Within DFT (r2SCAN), ordered Sc0.4Ga0.6N (space group Imm2) (on the lattice of Sc2Al3N5) is found to have a lowest optical phonon at the zone centre (negative if imaginary) of 120.1 cm⁻¹, a mean electronic relative permittivity of 5.845 and a long-wavelength refractive index (mean over directions) of 2.417.
Within DFT (r2SCAN), B2 CoGa (space group Pm-3m) (+3% biaxial strain in the (111) plane, other dimensions held) is found to have a lowest optical phonon at the zone centre (negative if imaginary) of 201.0 cm⁻¹.
intermetallic VRuCu2 (space group P4/mmm) was studied in MACE-MPA-0 (machine-learned potential), where its lowest optical phonon at the zone centre (negative if imaginary) equals 114.4 cm⁻¹.
intermetallic CaCu2Sn (space group R-3m) was studied in PET-MAD-S 1.6 (machine-learned potential), where its lowest optical phonon at the zone centre (negative if imaginary) equals 35.59 cm⁻¹.